Simulation summary

## Sb4As3I3 in Cm, +4.5% [001] uniaxial strain
LDA results
density of states within about 0.2 eV of the Fermi level: 0.204 states/eV per atom

## Mg2Cr3O8 in P63mc
PBE+U results
largest spin moment on one atom: 2.230 μB

## ordered Sc0.75In0.25N in R-3m, +0.75% [1-100] uniaxial strain
PBE results
mean transverse strain: -0.156 %

## BiSbTe3, 2D slab
HSE06@PBE results
remark: doubtful
electron affinity: 4.05 eV